DFT results

HfAu2Zn8 in Immm by DFT (r2SCAN) → spectral width of the indefinite-permittivity range 0.00 eV, mean imaginary dielectric constant ε₂ due to interband transitions at wavelengths of 800 to 2500 nm 48
KScSnF6 in P3 by r2SCAN + SOC → energy separation of the spin-split valence bands 4 meV, spin-splitting energy ΔE (CB) 0.00 meV, coefficient α of the linear-in-k spin splitting in the conduction band 0.12 eV Å